Computed values

crystal; space group; system; theory; remark; result
the gas-phase ligand exchange ReF6 + BH3 → ReHF5 + BH2F; -; -; ωB97X-D3(BJ); -; "transition-state entropy at 298 K and 1 bar (relative to the separated reactants, doublet path, step 2 of 2) -132.2 J/(mol K); zero-point contribution to the transition-state enthalpy (relative to the separated reactants, doublet path, step 2 of 2) 15.3 kJ/mol"
bare tetragonal SrTiO3(001), SrO-ended; -; ordered monolayer of the phosphonic acid C18H39O3P (R-PO(OH)2 → RPO3H* + H*, R = octadecyl, H* on a surface anion), 3.3 molecules per nm², 1 per cell; BEEF-vdW on rev-vdW-DF2 geometries; "not checked against measurements; protons moved, so the layer isn't quite the equation's product; includes a rearrangement of the surface"; reaction energy per molecule (from the uncoated surface and the gas, negative if favourable) -4.17 eV
hexagonal gallium mononitride; -; pair made of a nitrogen-site vacancy and scandium replacing gallium (VN–ScGa), charge +2, spin 1/2, about Cs symmetry, nucleus: Sc with 3 N at 2.02 to 2.05 Å, part of the defect and with the most spin; r²SCAN on HSE06 geometries; -; net spin on the atom (in its Voronoi cell) 0.192 electrons
a-GaZnO (Ga:Zn = 1:5); -; "O atom (bonded to 4 Zn; 3.58 Å from the defect) at interstitial H (charge -1; as a hydroxyl; nearest metals Zn at 2.4 Å, Zn at 2.5 Å, Zn at 2.5 Å, Zn at 2.6 Å and Ga at 2.8 Å)"; DFT-r2SCAN; "not checked against measurements; a learned potential made the glass; metals trap two of the electrons, and in HSE06 such forms are almost never as stable as charge +1; includes a lasting rearrangement of the glass; without the cell's charged background, about 0.2 eV higher per unit of positive charge; with the core hole its sign may differ"; "initial-state O 1s binding-energy shift (relative to its element's mean in the defect-free film) 0.49 eV; initial-state O 1s binding-energy shift (relative to the same atom without the defect) -0.05 eV"
a single W adatom on Ru(0001) with Zn in a quarter of its top layer; -; -; DFT-PBEsol; "the same calculation in r2SCAN+rVV10 missed its lab check on metal adatoms; the added element's arrangement is assumed"; adsorption energy from the free atom (negative if bound) -7.825 eV
Rh(acac)(CO)2(ads) → Rh(CO)2(ads) + acac(ads) on Rh(211) at a precoverage of 5.6 Al nm⁻²; -; 1.78 nm² cell, acac: acetylacetonate; rev-vdW-DF2; "this method missed its lab check on clean surfaces' barriers; the barrier may be too high, as the path starts above the reactants' lowest state; the clean surface's value is doubtful; further bonds break past the saddle"; energy of the transition state less that on the clean surface, both relative to the gas 0.03 eV
one Hf atom on free-standing monolayer 1H-NbS2 with two S vacancies, one in each face and as close as they can be; -; -; r²SCAN+rVV10 on rev-vdW-DF2 geometries; "this method missed its lab check; noisy, as this method makes the sheet falsely magnetic; a lower state that displaces an atom of the sheet isn't counted"; "binding energy (at its deepest site, against the free atom, positive if bound) 7.37 eV; energy relative to an adatom on the pristine sheet (at its deepest site) 0.15 eV"
a-InGaO (In:Ga = 1:2); -; O atom (bonded to 2 In and 1 Ga at 1.99 to 2.14 Å), defect-free, quenched sample 3; DFT-r2SCAN; "such values missed their lab check; a learned potential made the glass"; "quadrupole coupling C_Q of ¹⁷O 6.01 MHz; field-gradient asymmetry η 0.72"
amorphous mixed oxide of indium, gallium and zinc in the atomic proportions 3:1:1; -; "O atom (bonded to 2 In and 1 Ga; 3.05 Å from the defect) at an O vacancy holding one H (charge +1; as H on metal; the missing O was bonded to 4 In; nearest metals In at 2.1 Å, In at 2.2 Å, In at 2.6 Å, In at 2.6 Å and In at 3.7 Å)"; HSE06 on r²SCAN geometries; "such values missed their lab check; a learned potential made the glass"; quadrupole coupling C_Q of ¹⁷O 4.86 MHz
non-crystalline InGaZnO4; -; reaction Ga-O + CH3OH → Ga-OCH3 + H-O of one molecule with one Ga-O bond, mean over 3 typical bonds; PBE0-D3(BJ) on r²SCAN+rVV10 geometries; "the same calculation in r2SCAN+rVV10 missed its lab check on reaction energies; a learned potential made the glass; the search is unsure in glasses with a metal; many such bonds gave no path; at some sites the attacked bond doesn't fully break; at some sites it includes a lasting rearrangement of the glass"; reaction energy (from the free gas and the empty glass, negative if favourable) 1.87 eV
cubic Ir (iridium); Fm-3m; zinc atoms randomly occupying iridium lattice sites, 12.0 per 100 lattice sites; r²SCAN on PBEsol geometries; -; density of states at the Fermi level 0.82 states/(eV atom)
amorphous mixed oxide of indium, gallium and zinc in the atomic proportions 2:1:3; -; O atom (neighbours Zn at 1.94 Å (which has 5 O), Zn at 1.94 Å (4 O), In at 2.15 Å (6 O), In at 2.28 Å (5 O)), defect-free, quenched sample 4; r²SCAN ΔSCF; "not checked against measurements; a learned potential made the glass"; core-level O 1s binding-energy shift (relative to its element's mean in the defect-free film) 0.00 eV
Ge4Se3S; P-1; interstitial Li, an ordered alloy; HSE06 + a hydrogenic model with r²SCAN's band mass; "a lower state may be missing; this method missed its lab check"; "transition level above valence band (+1/0) 1.45 eV; transition level below conduction band (+1/0) 0.01 eV"
4H-SiC; P63mc; interstitial Ru, net spin 0 μB at charge 0 and 1 μB at charge -1; HISS + one-dimensional multiphonon theory with HSE06 coupling; "one charge is never the lowest (negative U); such values missed their lab check badly, and real capture can be far faster"; direct multiphonon capture cross-section at 300 K (electron capture at charge 0) 9.9e-16 cm²
zinc-blende gallium monophosphide; -; chromium replacing gallium (CrGa), charge -2, spin 5/2, about Td symmetry, nucleus: Cr with 4 P at 2.40 Å, part of the defect and with the most spin; DFT-HSE06; not checked against measurements; quadrupole coupling eQVzz/h of ⁵³Cr 0.00 MHz
TaN; P-62m; P trapped at a vacancy of Ta, the lowest of the inequivalent Ta sites, P next to 3 N, including the vacancy's formation, P taken from PH3 with release of H2, removed Ta referred to the pure element; PBEsol on rescaled r²SCAN geometries; not checked against measurements; "solution energy (without zero-point energy) 3.71 eV; solution energy (with zero-point energy from r2SCAN) 3.54 eV"